{"formula": "GaAlNAs(110)", "sg": "P2221, no. 17", "case": "film thickness 10.7 Å", "xc": "DFT (r2SCAN)", "mean nearest-neighbour (NN) spacing [Å]": 2.037, "height difference between the highest and lowest nuclei in the film [Å]": 9.914, "shortest interatomic distance d_min [Å]": 1.830}
{"formula": "ScRhPt2", "sg": "P4/mmm", "case": "Ta substituting for Sc, 1 in 8", "xc": "rev-vdW-DF2", "near-Fermi-level density of states (DOS, window half-width ≈ 0.4 eV) [states/eV per atom]": 0.749}
{"formula": "Pb2HgS3(010)", "sg": "C2/m, no. 12", "case": "film thickness 14.8 Å", "xc": "HISS+SOC", "electron affinity (EA) [eV]": 4.12}
{"formula": "Zr2InS4", "sg": "P2/m, no. 10", "xc": "hybrid DFT (HSE06)", "near-Fermi-level density of states (DOS, window half-width ≈ 0.4 eV) [states/eV per atom]": 0.280}
{"formula": "CoPt4Cu5", "sg": "P-1, no. 2", "xc": "DFT (r2SCAN)", "magnetic moment per atom [μB/atom]": 0.28}
{"formula": "Ga2Ti2O7", "sg": "P21/c, no. 14", "xc": "DFT-PBEsol", "E_form [eV atom⁻¹]": -2.49}
{"formula": "MnSe", "sg": "P63mc, no. 186", "xc": "SCAN+rVV10", "remark": "not the ground state", "magnetic moment per atom [μB/atom]": 2.50}
{"formula": "NaBa2Ta3O9", "sg": "P-3m1, no. 164", "case": "neutral Ta_i defect, 30-atom supercell, elemental reference states", "xc": "DFT (r2SCAN)", "defect formation enthalpy ΔH_f [eV]": 6.88}
{"formula": "Mg3HfPd4(110)", "sg": "P4/mmm, no. 123", "case": "film thickness 9.2 Å", "xc": "DFT-PBEsol", "work function [eV]": 4.07}
{"formula": "Rb2CoI4", "sg": "P21/m, no. 11", "case": "neutral Vac_I defect (site 1 of 3), 28-site supercell", "xc": "rSCAN", "calculated widest DOS gap near the Fermi level E_F [eV]": 0.455, "calculated occupied-unoccupied gap [eV]": 0.099}
{"formula": "TaWMo2N4", "sg": "P-3m1, no. 164", "case": "Bi_Mo defect, 1-in-8 replacement", "xc": "r²SCAN+rVV10", "near-Fermi-level density of states (DOS, window half-width ≈ 0.4 eV) [states/eV per atom]": 0.375}
{"formula": "GeGaSbSe", "sg": "P3m1, no. 156", "case": "two-dimensional (2D) nanosheet, 2-layer-thick film", "xc": "r²SCAN+D3(BJ)", "cleavage energy E_cl [J/m²]": 0.29}
{"formula": "Mn2ZrCSi", "sg": "Cmcm, no. 63", "case": "Fe_Mn defect, 1-in-12 replacement", "xc": "DFT (LDA)", "near-Fermi-level density of states (DOS, window half-width ≈ 0.4 eV) [states/eV per atom]": 0.688, "spin polarization near E_F [%]": -6.46, "total magnetization of the cell [μ_B]": 11.3, "maximum atom-resolved spin moment [μ_B]": 1.239}
{"formula": "Mg2PdGa8", "sg": "P4/mmm, no. 123", "case": "neutral Ga_i defect, 33-site supercell", "xc": "DFT-PBEsol", "near-Fermi-level density of states (DOS, window half-width ≈ 0.4 eV) [states/eV per atom]": 0.362}
{"formula": "CrCuAl(110)", "sg": "P4/nmm, no. 129", "case": "film thickness 8.3 Å", "xc": "r²SCAN+rVV10", "surface formation energy [J/m²]": 2.22}
{"formula": "Ga5P2Sb3", "sg": "Imm2", "case": "(010) surface, 10.3 Å film", "xc": "HLE16", "valence band maximum below the vacuum level [eV]": 5.94}
{"formula": "Ag4In4Te3Se5", "sg": "P1", "xc": "PET-OMat-S (machine-learned potential)", "bulk modulus B [GPa]": 40}
{"formula": "Ba2P7Br", "sg": "P21/m, no. 11", "case": "As_P defect (site 5 of 5), 1-in-28 replacement", "xc": "hybrid DFT (HSE06)", "a-axis length [Å]": 6.364, "unit cell dimension b [Å]": 6.949, "lattice constant c [Å]": 11.98, "mean dopant–neighbour distance over the 2 closest atoms [Å]": 2.267, "change in average atomic volume [%]": 0.548}
{"formula": "Sr2Sc2O5", "sg": "C2/m, no. 12", "case": "neutral O_i defect, 36-site supercell", "xc": "AM05", "calculated widest DOS gap near the Fermi level E_F [eV]": 3.896, "calculated occupied-unoccupied gap [eV]": 3.896}
{"formula": "Zr2IrPtSi2", "sg": "Pmn21", "xc": "optB88-vdW", "near-Fermi-level density of states (DOS, window half-width ≈ 0.4 eV) [states/eV per atom]": 0.488}
{"formula": "CoNi2Al2(001)", "sg": "I4/mmm, no. 139", "case": "film thickness 7.2 Å", "xc": "DFT-PBEsol", "surface formation energy [J/m²]": 2.55}
{"formula": "HfZrN", "sg": "P3m1, no. 156", "case": "F_N defect, 1-in-9 replacement", "xc": "DFT-PBEsol", "near-Fermi-level density of states (DOS, window half-width ≈ 0.4 eV) [states/eV per atom]": 0.700}
{"formula": "Cd3HgZn2S6", "sg": "P3m1, no. 156", "case": "In_Cd defect (site 1 of 3), 1-in-12 replacement", "xc": "DFT-PBEsol", "substitutional energy [eV]": 0.85}
{"formula": "Yb3Si5", "sg": "P31m, no. 157", "case": "Ga_Si defect (3-fold site), 1-in-15 replacement", "xc": "hybrid DFT (HSE06)", "remark": "doubtful: it includes the strain energy of another functional's geometry", "substitutional energy [eV]": 0.16}